## SrRh2Zn2 in I4/mmm, tetragonal, neutral Rh-site vacancy (4-fold site), 30-atom cell
r²SCAN results
average outward movement of the atoms coordinating the defect site: -0.057 Å
largest displacement magnitude among host-lattice atoms: 0.078 Å

## MgYPt6 in P4/mmm, tetragonal, neutral Y on the Pt site (next to 4 Mg and 8 Pt), 32-atom cell
r²SCAN results
average outward movement of the atoms coordinating the defect site: 0.075 Å
largest displacement magnitude among host-lattice atoms: 0.169 Å

## Sr2Ag3AlSn4 in P-4m2, tetragonal, neutral Ag-site vacancy (5-fold site), 30-atom cell
r²SCAN results
average outward movement of the atoms coordinating the defect site: -0.134 Å
largest displacement magnitude among host-lattice atoms: 0.243 Å

## Mg4RhGa in I4/mcm, tetragonal, neutral Rh-site vacancy, 24-atom cell
r²SCAN results
average outward movement of the atoms coordinating the defect site: 0.037 Å
largest displacement magnitude among host-lattice atoms: 0.048 Å

## TiMn12 in C2/m, monoclinic, neutral Mn-site vacancy (14-fold site), 26-atom cell
GGA-PBEsol results
remark: doubtful: the result may have an error that comes from the set-up or the analysis
average outward movement of the atoms coordinating the defect site: -0.058 Å

## Sc6GeAs2Te3 in P-1, triclinic, neutral As on the Te site (site 2 of 2), 36-atom cell
r²SCAN results
average outward movement of the atoms coordinating the defect site: -0.178 Å
largest displacement magnitude among host-lattice atoms: 0.188 Å

## Sc8Si3Te4Se in R-3m, rhombohedral, neutral Sc-site vacancy (next to 1 Se, 2 Si and 3 Te), 32-atom cell
r²SCAN results
average outward movement of the atoms coordinating the defect site: -0.005 Å
largest displacement magnitude among host-lattice atoms: 0.109 Å

## ordered K0.4Li0.6I in C2/m, monoclinic, neutral Li-site vacancy (4-fold site), 30-atom cell
r²SCAN results
average outward movement of the atoms coordinating the defect site: 0.014 Å
largest displacement magnitude among host-lattice atoms: 0.223 Å